Calculated properties

r²SCAN on r²SCAN+rVV10 geometries gives a surface Mo atom (bonded to 10 Mo, and to N of the adsorbate; 0.1 Å above the adsorbate-free surface's top heavy atom; one of 2 alike) beside intact adsorbed SiMe2(NMe2)2 on adsorbate-free Mo (110) facet (adsorption density 0.89 nm⁻²) (remark: at best metastable, as a reacted form is lower) a Bader effective charge of molybdenum in the ground state of 0.15 e, a q<sub>Bader</sub>(Mo) with the core hole (hole charge included) of -0.29 e and a range (max − min) of Mo 3d5/2 shifts over like atoms in the initial-state approximation of 0.05 eV.